Relaxed structures from a DFT study of Zr on Si's site at the 90° Shockley partial in Si (Fd-3m)

They can include metastable forms and reference structures, such as a clean host or a free molecule. Learned potentials proposed many of the starting structures, and made any amorphous part.

The defect in the dipole's cell (Si575Zr), relaxed in r2SCAN:
576
Lattice="18.8433 -18.9121 -0.0004 21.0148 18.9121 -0.0003 0 0 15.3992" pbc="T T T"
Si 23.081 -12.989 0.044
Si 18.671 -12.198 0.042
Si 25.254 -12.158 0.035
Si 11.935 -9.846 0.034
Si 18.64 -9.839 -0.002
Si 14.173 -9.045 0.001
Si 9.709 -5.784 0.048
Si 30.722 5.798 0.047
Si 28.528 9.86 0.02
Si 15.164 12.171 0.035
Si 21.757 12.216 0.047
Si 17.339 13.005 0.048
Si 23.971 13.004 0.05
Si 21.005 -16.148 0.107
Si 16.554 -15.343 0.097
Si 16.456 -12.984 0.052
Si 7.48 -6.653 0.053
Si 9.698 -3.368 0.069
Si 31.776 -2.885 0.128
Si 5.067 -2.744 0.113
Si 35.355 2.767 0.111
Si 8.644 2.897 0.128
Si 30.73 3.382 0.068
Si 4.338 3.571 0.103
Si 32.951 6.668 0.054
Si 17.239 15.36 0.104
Si 23.87 15.364 0.098
Si 19.406 16.193 0.094
Si 37.936 -0.37 0.194
Si 2.479 0.407 0.2
Si 4.737 -0.389 0.266
Si 35.68 0.414 0.264
Si 31.334 -0.607 0.534
Si 9.088 0.619 0.533
Si 29.064 -0.619 1.422
Si 11.358 0.626 1.421
Si 15.743 -0.399 1.685
Si 22.417 -0.388 1.746
Si 18.006 0.389 1.745
Si 24.681 0.399 1.685
Si 23.027 8.962 1.721
Si 26.371 -5.926 1.839
Si 26.434 -3.588 1.798
Si 13.149 -3.473 1.822
Si 19.902 -3.541 1.821
Si 28.648 -2.901 1.782
Si 15.45 -2.743 1.814
Si 22.138 -2.736 1.81
Si 18.283 2.736 1.808
Si 24.978 2.743 1.811
Si 11.772 2.908 1.78
Si 20.522 3.54 1.817
Si 27.277 3.48 1.82
Si 13.987 3.592 1.797
Si 14.048 5.932 1.837
Si 22.883 6.635 1.839
Si 15.297 -9.835 1.931
Si 21.947 -9.843 1.916
Si 28.517 -9.798 1.862
Si 17.528 -9.052 1.918
Si 24.142 -9.037 1.904
Si 30.737 -6.788 1.857
Si 17.561 -6.69 1.873
Si 24.165 -6.694 1.862
Si 13.086 -5.853 1.879
Si 19.794 -5.899 1.863
Si 20.628 5.898 1.854
Si 27.343 5.861 1.876
Si 16.254 6.7 1.859
Si 9.685 6.798 1.857
Si 16.245 9.048 1.884
Si 11.9 9.808 1.862
Si 25.188 9.847 1.902
Si 18.433 9.855 1.892
Si 17.693 -16.136 2.03
Si 19.891 -15.345 2.023
Si 13.092 -13.012 1.985
Si 19.786 -12.99 1.973
Si 15.319 -12.205 1.971
Si 21.983 -12.196 1.963
Si 10.821 -9.022 1.961
Si 10.829 -6.618 1.962
Si 32.915 -5.98 1.966
Si 6.319 -5.884 1.985
Si 32.857 -3.648 2.04
Si 6.248 -3.509 2.024
Si 34.984 -2.753 2.039
Si 8.468 -2.646 2.03
Si 31.959 2.661 2.03
Si 5.437 2.775 2.038
Si 34.179 3.529 2.024
Si 7.566 3.663 2.04
Si 7.507 5.994 1.966
Si 29.6 6.63 1.96
Si 29.619 9.035 1.959
Si 18.437 12.213 1.969
Si 25.106 12.22 1.966
Si 20.62 13.054 1.95
Si 20.519 15.4 2.003
Si 22.732 16.157 2.032
Si 1.408 -0.394 2.12
Si 39.013 0.417 2.118
Si 34.618 -0.406 2.214
Si 5.807 0.43 2.211
Si 8.085 -0.309 2.393
Si 32.338 0.324 2.393
Si 12.367 -0.311 3.416
Si 28.05 0.313 3.416
Si 25.757 -0.4 3.585
Si 14.659 0.392 3.585
Si 29.651 -3.747 3.732
Si 16.553 -3.538 3.746
Si 23.204 -3.53 3.739
Si 18.815 -2.751 3.742
Si 12.022 -2.65 3.739
Si 25.427 -2.743 3.715
Si 19.084 -0.401 3.678
Si 21.34 0.407 3.677
Si 14.98 2.73 3.714
Si 28.401 2.655 3.738
Si 21.61 2.758 3.741
Si 17.199 3.506 3.737
Si 23.875 3.542 3.744
Si 10.771 3.757 3.732
Si 18.64 -9.839 3.847
Si 25.224 -9.824 3.834
Si 20.854 -9.047 3.836
Si 27.42 -9.05 3.788
Si 14.2 -6.665 3.808
Si 20.886 -6.689 3.793
Si 27.425 -6.73 3.768
Si 29.644 -6.052 3.77
Si 16.454 -5.9 3.793
Si 23.1 -5.886 3.781
Si 17.291 5.851 3.78
Si 23.979 5.904 3.789
Si 10.778 6.062 3.77
Si 19.501 6.628 3.789
Si 12.997 6.739 3.768
Si 26.232 6.673 3.806
Si 19.342 8.951 3.84
Si 12.998 9.059 3.789
Si 15.194 9.836 3.835
Zr 21.777 9.872 3.82
Si 16.554 -15.344 3.947
Si 16.456 -12.985 3.901
Si 23.082 -12.989 3.895
Si 18.671 -12.199 3.892
Si 25.255 -12.157 3.885
Si 11.935 -9.845 3.885
Si 14.173 -9.045 3.851
Si 7.475 -6.655 3.905
Si 9.705 -5.787 3.899
Si 9.694 -3.371 3.92
Si 30.729 3.382 3.918
Si 30.721 5.798 3.898
Si 32.95 6.669 3.904
Si 26.266 9.053 3.85
Si 28.502 9.857 3.884
Si 15.165 12.17 3.886
Si 21.728 12.478 3.923
Si 17.336 13.009 3.897
Si 23.998 13.037 3.904
Si 23.896 15.389 3.949
Si 21.006 -16.147 3.956
Si 31.776 -2.885 3.978
Si 5.087 -2.721 3.963
Si 35.357 2.764 3.962
Si 8.645 2.898 3.978
Si 4.339 3.571 3.954
Si 17.239 15.363 3.955
Si 19.414 16.174 3.959
Si 4.745 -0.373 4.117
Si 37.94 -0.382 4.05
Si 2.481 0.409 4.05
Si 35.684 0.409 4.115
Si 31.334 -0.607 4.384
Si 9.088 0.62 4.384
Si 29.064 -0.619 5.271
Si 11.358 0.627 5.271
Si 15.743 -0.399 5.535
Si 24.681 0.4 5.534
Si 26.434 -3.588 5.647
Si 28.648 -2.901 5.631
Si 22.417 -0.388 5.596
Si 18.006 0.39 5.598
Si 11.773 2.909 5.632
Si 13.987 3.593 5.648
Si 28.517 -9.799 5.71
Si 30.737 -6.787 5.707
Si 17.561 -6.69 5.723
Si 24.165 -6.694 5.711
Si 13.086 -5.852 5.729
Si 19.794 -5.899 5.713
Si 26.371 -5.926 5.688
Si 13.149 -3.473 5.672
Si 19.902 -3.541 5.671
Si 15.45 -2.743 5.665
Si 22.138 -2.736 5.659
Si 18.283 2.738 5.66
Si 24.978 2.743 5.664
Si 20.522 3.543 5.672
Si 27.277 3.481 5.671
Si 14.05 5.933 5.689
Si 20.627 5.901 5.716
Si 27.343 5.862 5.728
Si 16.255 6.702 5.712
Si 22.874 6.66 5.736
Si 9.685 6.798 5.706
Si 11.899 9.809 5.712
Si 13.092 -13.012 5.834
Si 19.786 -12.99 5.823
Si 15.319 -12.205 5.82
Si 21.983 -12.196 5.813
Si 15.297 -9.835 5.78
Si 21.947 -9.842 5.765
Si 17.528 -9.052 5.767
Si 10.821 -9.022 5.811
Si 24.142 -9.037 5.754
Si 10.829 -6.618 5.812
Si 32.915 -5.979 5.817
Si 6.322 -5.882 5.838
Si 7.507 5.994 5.816
Si 29.6 6.63 5.811
Si 16.247 9.05 5.776
Si 29.619 9.035 5.811
Si 18.434 9.86 5.796
Si 25.187 9.85 5.807
Si 18.433 12.219 5.816
Si 25.11 12.223 5.828
Si 17.693 -16.136 5.88
Si 19.891 -15.345 5.873
Si 32.857 -3.648 5.891
Si 6.248 -3.507 5.876
Si 34.984 -2.753 5.891
Si 8.469 -2.646 5.883
Si 31.959 2.661 5.879
Si 5.437 2.775 5.891
Si 34.179 3.529 5.873
Si 7.567 3.663 5.891
Si 23.013 8.996 5.942
Si 20.608 13.076 5.874
Si 20.514 15.415 5.905
Si 22.732 16.16 5.882
Si 1.409 -0.392 5.969
Si 39.012 0.417 5.971
Si 34.619 -0.405 6.065
Si 5.807 0.431 6.069
Si 8.086 -0.308 6.245
Si 32.338 0.324 6.243
Si 12.374 -0.303 7.266
Si 28.05 0.313 7.266
Si 25.757 -0.4 7.435
Si 14.669 0.405 7.436
Si 19.084 -0.403 7.529
Si 21.34 0.403 7.528
Si 27.42 -9.051 7.637
Si 20.886 -6.689 7.642
Si 27.425 -6.732 7.617
Si 29.644 -6.053 7.62
Si 16.454 -5.901 7.643
Si 23.1 -5.886 7.631
Si 29.651 -3.748 7.582
Si 16.553 -3.539 7.596
Si 23.204 -3.53 7.588
Si 18.815 -2.752 7.593
Si 25.427 -2.743 7.564
Si 12.027 -2.645 7.59
Si 14.997 2.748 7.564
Si 28.401 2.654 7.588
Si 21.611 2.752 7.593
Si 17.22 3.537 7.588
Si 23.879 3.524 7.604
Si 10.771 3.757 7.583
Si 17.321 5.895 7.631
Si 10.776 6.061 7.62
Si 12.994 6.738 7.619
Si 19.537 6.697 7.643
Si 12.981 9.058 7.646
Si 23.081 -12.989 7.745
Si 18.672 -12.198 7.741
Si 25.254 -12.158 7.735
Si 11.935 -9.845 7.735
Si 18.64 -9.839 7.696
Si 25.224 -9.825 7.683
Si 14.173 -9.045 7.7
Si 20.854 -9.047 7.685
Si 14.2 -6.665 7.658
Si 30.721 5.798 7.748
Si 23.98 5.88 7.652
Si 26.23 6.674 7.658
Si 19.569 9.056 7.689
Si 26.299 9.058 7.721
Si 15.17 9.837 7.7
Si 21.782 9.86 7.736
Si 28.526 9.861 7.747
Si 15.162 12.172 7.74
Si 17.336 13.008 7.749
Si 21.005 -16.147 7.807
Si 16.554 -15.343 7.798
Si 16.456 -12.984 7.751
Si 7.481 -6.651 7.757
Si 9.71 -5.783 7.75
Si 9.699 -3.368 7.771
Si 31.776 -2.885 7.828
Si 5.068 -2.743 7.814
Si 35.355 2.768 7.812
Si 8.645 2.897 7.829
Si 30.73 3.382 7.768
Si 4.338 3.572 7.805
Si 32.951 6.668 7.754
Si 21.754 12.224 7.75
Si 23.971 13.006 7.756
Si 17.238 15.363 7.808
Si 23.87 15.366 7.8
Si 19.403 16.2 7.829
Si 37.935 -0.365 7.91
Si 2.479 0.408 7.901
Si 4.737 -0.388 7.965
Si 35.678 0.415 7.968
Si 31.334 -0.607 8.233
Si 9.09 0.62 8.235
Si 29.064 -0.62 9.12
Si 11.36 0.628 9.121
Si 15.745 -0.395 9.385
Si 22.418 -0.39 9.447
Si 18.008 0.395 9.446
Si 24.683 0.393 9.388
Si 26.37 -5.928 9.537
Si 26.434 -3.592 9.495
Si 13.151 -3.471 9.522
Si 19.903 -3.541 9.521
Si 28.647 -2.901 9.48
Si 15.452 -2.74 9.515
Si 22.139 -2.738 9.51
Si 18.287 2.744 9.509
Si 24.982 2.735 9.52
Si 11.776 2.91 9.481
Si 20.524 3.548 9.52
Si 27.279 3.479 9.522
Si 13.99 3.595 9.498
Si 14.051 5.934 9.538
Si 15.3 -9.834 9.629
Si 21.946 -9.842 9.615
Si 28.51 -9.799 9.564
Si 17.53 -9.052 9.616
Si 24.14 -9.037 9.603
Si 30.734 -6.788 9.558
Si 17.562 -6.689 9.573
Si 24.164 -6.694 9.56
Si 13.089 -5.851 9.579
Si 19.794 -5.9 9.563
Si 20.632 5.908 9.562
Si 27.343 5.861 9.578
Si 16.257 6.704 9.561
Si 22.865 6.699 9.569
Si 9.683 6.797 9.557
Si 16.275 9.048 9.606
Si 22.899 9.066 9.634
Si 11.89 9.808 9.568
Si 25.135 9.85 9.63
Si 18.473 9.855 9.617
Si 17.694 -16.13 9.733
Si 19.892 -15.343 9.724
Si 13.093 -13.012 9.684
Si 19.786 -12.989 9.673
Si 15.32 -12.204 9.669
Si 21.983 -12.195 9.663
Si 10.829 -9.021 9.665
Si 10.832 -6.617 9.663
Si 32.912 -5.979 9.67
Si 6.321 -5.883 9.686
Si 32.854 -3.648 9.742
Si 6.245 -3.511 9.725
Si 34.982 -2.754 9.742
Si 8.466 -2.646 9.732
Si 31.96 2.661 9.729
Si 5.436 2.77 9.74
Si 34.179 3.529 9.724
Si 7.565 3.661 9.741
Si 7.505 5.992 9.666
Si 29.602 6.63 9.662
Si 29.631 9.035 9.669
Si 18.44 12.211 9.664
Si 25.109 12.221 9.673
Si 20.636 13.012 9.68
Si 20.529 15.37 9.728
Si 22.728 16.158 9.732
Si 1.407 -0.393 9.819
Si 39.015 0.425 9.824
Si 34.616 -0.407 9.916
Si 5.804 0.423 9.915
Si 8.085 -0.31 10.094
Si 32.337 0.324 10.094
Si 12.375 -0.303 11.116
Si 28.052 0.31 11.115
Si 25.761 -0.412 11.282
Si 14.669 0.406 11.285
Si 29.648 -3.747 11.432
Si 16.555 -3.537 11.446
Si 23.205 -3.533 11.438
Si 18.816 -2.75 11.442
Si 25.429 -2.75 11.413
Si 12.026 -2.645 11.439
Si 19.085 -0.4 11.377
Si 21.341 0.406 11.377
Si 14.998 2.749 11.414
Si 28.405 2.652 11.437
Si 21.611 2.757 11.44
Si 17.221 3.539 11.437
Si 23.874 3.543 11.443
Si 10.772 3.757 11.432
Si 18.64 -9.839 11.547
Si 25.218 -9.825 11.534
Si 27.412 -9.05 11.488
Si 20.854 -9.047 11.535
Si 14.202 -6.664 11.508
Si 20.886 -6.69 11.492
Si 27.423 -6.731 11.468
Si 29.641 -6.052 11.47
Si 16.456 -5.899 11.493
Si 23.1 -5.888 11.481
Si 17.323 5.896 11.48
Si 23.973 5.908 11.489
Si 10.777 6.062 11.469
Si 12.996 6.739 11.468
Si 19.538 6.699 11.491
Si 26.228 6.676 11.506
Si 12.997 9.059 11.489
Si 19.569 9.059 11.536
Si 15.194 9.835 11.535
Si 21.784 9.854 11.544
Si 16.553 -15.339 11.647
Si 16.456 -12.982 11.601
Si 23.081 -12.99 11.594
Si 18.671 -12.198 11.591
Si 25.253 -12.158 11.585
Si 11.947 -9.845 11.584
Si 14.181 -9.044 11.55
Si 7.478 -6.653 11.605
Si 9.709 -5.785 11.599
Si 9.697 -3.369 11.619
Si 30.732 3.381 11.618
Si 30.724 5.796 11.597
Si 32.954 6.669 11.603
Si 26.261 9.058 11.55
Si 28.502 9.859 11.584
Si 15.168 12.17 11.587
Si 21.752 12.216 11.596
Si 17.341 13.004 11.597
Si 23.968 13.001 11.603
Si 23.868 15.362 11.648
Si 21.005 -16.148 11.657
Si 31.773 -2.884 11.678
Si 5.066 -2.746 11.663
Si 35.358 2.763 11.662
Si 8.646 2.897 11.678
Si 4.338 3.57 11.654
Si 17.24 15.358 11.655
Si 19.416 16.169 11.66
Si 4.736 -0.39 11.815
Si 37.942 -0.385 11.751
Si 2.479 0.407 11.75
Si 35.684 0.408 11.815
Si 31.332 -0.606 12.084
Si 9.089 0.619 12.084
Si 29.063 -0.62 12.972
Si 11.36 0.628 12.971
Si 15.745 -0.395 13.235
Si 24.685 0.389 13.227
Si 26.434 -3.59 13.349
Si 28.647 -2.901 13.332
Si 22.418 -0.391 13.293
Si 18.008 0.394 13.296
Si 11.775 2.909 13.33
Si 13.99 3.595 13.347
Si 28.51 -9.799 13.408
Si 30.735 -6.788 13.406
Si 17.562 -6.69 13.423
Si 24.164 -6.694 13.412
Si 13.089 -5.851 13.428
Si 19.794 -5.9 13.413
Si 26.37 -5.927 13.389
Si 13.151 -3.471 13.371
Si 19.902 -3.542 13.37
Si 15.451 -2.74 13.364
Si 22.139 -2.738 13.359
Si 18.286 2.743 13.358
Si 24.984 2.729 13.35
Si 20.523 3.547 13.369
Si 27.28 3.478 13.367
Si 14.051 5.933 13.387
Si 20.632 5.907 13.409
Si 27.345 5.86 13.424
Si 16.257 6.703 13.41
Si 22.866 6.697 13.42
Si 9.682 6.797 13.405
Si 22.899 9.065 13.442
Si 11.89 9.808 13.405
Si 13.093 -13.012 13.534
Si 19.786 -12.989 13.523
Si 15.32 -12.204 13.521
Si 21.983 -12.195 13.513
Si 15.3 -9.834 13.482
Si 21.946 -9.842 13.466
Si 17.53 -9.052 13.468
Si 10.831 -9.022 13.505
Si 24.14 -9.037 13.455
Si 10.832 -6.617 13.511
Si 32.913 -5.979 13.515
Si 6.321 -5.884 13.535
Si 7.505 5.991 13.515
Si 29.603 6.629 13.508
Si 16.276 9.047 13.453
Si 29.633 9.034 13.499
Si 25.135 9.848 13.48
Si 18.475 9.853 13.468
Si 18.44 12.209 13.517
Si 25.109 12.22 13.519
Si 20.637 13.008 13.529
Si 17.694 -16.132 13.578
Si 19.891 -15.344 13.573
Si 32.854 -3.648 13.589
Si 6.245 -3.512 13.574
Si 34.982 -2.755 13.589
Si 8.466 -2.647 13.581
Si 31.96 2.66 13.58
Si 5.436 2.77 13.589
Si 34.179 3.529 13.572
Si 7.565 3.66 13.59
Si 20.53 15.366 13.575
Si 22.728 16.157 13.581
Si 1.407 -0.395 13.669
Si 39.014 0.423 13.665
Si 34.617 -0.407 13.763
Si 5.803 0.423 13.763
Si 8.084 -0.31 13.943
Si 32.338 0.323 13.943
Si 12.374 -0.304 14.965
Si 28.05 0.313 14.966
Si 25.757 -0.4 15.134
Si 14.668 0.405 15.135
Si 19.084 -0.403 15.226
Si 21.34 0.402 15.225
Si 27.42 -9.051 15.338
Si 20.886 -6.689 15.343
Si 27.425 -6.731 15.318
Si 29.643 -6.053 15.32
Si 16.454 -5.901 15.343
Si 23.1 -5.886 15.331
Si 29.65 -3.748 15.282
Si 16.553 -3.539 15.295
Si 23.204 -3.531 15.288
Si 18.815 -2.753 15.291
Si 25.427 -2.743 15.264
Si 12.027 -2.645 15.288
Si 14.996 2.748 15.263
Si 28.401 2.654 15.287
Si 21.612 2.75 15.286
Si 17.219 3.536 15.287
Si 23.882 3.514 15.276
Si 10.77 3.756 15.281
Si 17.321 5.893 15.329
Si 23.987 5.865 15.316
Si 10.775 6.061 15.318
Si 12.994 6.738 15.316
Si 19.536 6.695 15.338
Si 12.981 9.058 15.33
Si 25.224 -9.825 15.384
Si 20.854 -9.047 15.386
Si 14.2 -6.665 15.358
Si 26.232 6.672 15.353
Si 19.571 9.053 15.386
Si 26.301 9.057 15.379
Si 15.171 9.836 15.369
Si 21.787 9.852 15.355
